First-principles data

Crystal	Method	Spin magnetic moment μ$_{S}$ on the titanium atom [μB]
Magnéli phase Ti$_{4}$O$_{7}$	HSE06+D3	0.64